## TiTaVNbO8 (space group #25)
optB88-vdW results
density of states within about 0.4 eV of the Fermi level: 0.386 states/eV per atom
spin polarisation near the Fermi level: 27.70 %
largest spin moment on one atom: 1.658 μB

## TaW2Mo5 (space group #139), neutral W vacancy, periodic cell with 32 atoms
r2SCAN results
density of states within about 0.4 eV of the Fermi level: 0.568 states/eV per atom

## Zr3Au2In (space group #123)
HSE03 results
density of states within about 0.4 eV of the Fermi level: 0.783 states/eV per atom

## Hf4RhCu (space group #123)
PBEsol results
density of states within about 0.4 eV of the Fermi level: 0.699 states/eV per atom

## La3TiBi5 (space group #193), substitutional Sc on the La site, substituted fraction x = 1/12
HSE12 results
remark: doubtful
density of states within about 0.4 eV of the Fermi level: 0.233 states/eV per atom

## Pd9ZnBi2 (space group #123), neutral Pd antisite on the Bi site, periodic cell with 24 atoms
HSE12 results
density of states within about 0.4 eV of the Fermi level: 0.402 states/eV per atom

## Zr3SiC (space group #63), substitutional As on the Si site, As doping level: 25%
BEEF-vdW results
density of states within about 0.4 eV of the Fermi level: 0.588 states/eV per atom

## HfZr5P6 (space group #12), substitutional Ti on the Zr site (site 3 of 3), substituted fraction x = 1/15
r²SCAN+SOC results
density of states within about 0.4 eV of the Fermi level: 0.511 states/eV per atom

## Pt2Si (space group I4/mmm), Ga substituting for Pt, 12.5% Ga
TM results
density of states within about 0.4 eV of the Fermi level: 0.385 states/eV per atom

## Sr3Au4Al2 (space group #12)
r²SCAN+SOC results
density of states within about 0.4 eV of the Fermi level: 0.500 states/eV per atom

## Fe2Co2Al7 (space group #12)
PBEsol results
density of states within about 0.4 eV of the Fermi level: 0.598 states/eV per atom
spin polarisation near the Fermi level: -14.34 %
largest spin moment on one atom: 0.944 μB

## Co2B (space group #140), substitutional Mo on the Co site, substituted fraction x = 1/16
PBEsol results
density of states within about 0.4 eV of the Fermi level: 1.003 states/eV per atom
spin polarisation near the Fermi level: -38.81 %
net spin moment of the cell: 11.53 μB
largest spin moment on one atom: 1.338 μB

## Ta4AlB10 (space group #191), substitutional Ti on the Ta site (site 1 of 2), Ti doping level: 25%
HSE12s results
density of states within about 0.4 eV of the Fermi level: 0.174 states/eV per atom

## Sr2PtNSb (space group #123), substitutional Sn on the Sb site, substituted fraction x = 1/6
r2SCAN results
density of states within about 0.4 eV of the Fermi level: 0.291 states/eV per atom

## ScPtPdNi (space group Pmmm), neutral Pt-on-Sc antisite, 32-atom cell
r2SCAN results
density of states within about 0.4 eV of the Fermi level: 0.693 states/eV per atom
spin polarisation near the Fermi level: -46.33 %
net spin moment of the cell: 5.077 μB
largest spin moment on one atom: 0.554 μB

## Ag3Cu (space group P4/nmm), neutral Cu interstitial, 32-atom cell
SOGGA results
density of states within about 0.4 eV of the Fermi level: 0.283 states/eV per atom